DFT results

AlSiCN (space group Pmn21) was studied in hybrid DFT (HSE06), where its theoretical electronic band gap equals 4.0 eV.

Within DFT (r2SCAN), LiPdH3 (space group #221) is found to have a theoretical electronic band gap of 0.0 eV.

In8PbSn2 (space group #139) was studied in DFT (r2SCAN), where its theoretical electronic band gap equals 0.0 eV.

CaMg2Bi2 (space group #164) was studied in G0W0 with spin-orbit coupling, where its theoretical electronic band gap equals 0.9 eV.